According to r²SCAN, Li3Sr2TaN4 (Pnnm, #58) has an E_form of -1.09 eV atom⁻¹.

According to r²SCAN, La15Ge9O (P63mc, #186) has an E_form of -1.03 eV atom⁻¹.

At the r²SCAN level, LaCuGe (I41md, #109) shows an E_form of -0.71 eV atom⁻¹.

At the r²SCAN level, Sr3IrAu (C2/m, #12) shows an E_form of -0.43 eV atom⁻¹.

At the r²SCAN+rVV10 level, Rb2LiPuBr6 (P21/c, #14) shows an E_form of -1.94 eV atom⁻¹.

At the r²SCAN level, YPtGa2Al4 (P4/mmm, #123) shows an E_form of -0.71 eV atom⁻¹.

At the r²SCAN level, UCo2 (Fd-3m, #227) shows an E_form of -0.08 eV atom⁻¹.

According to r²SCAN+rVV10, Sr2PaNpS6 (P21/c, #14) has an E_form of -2.16 eV atom⁻¹.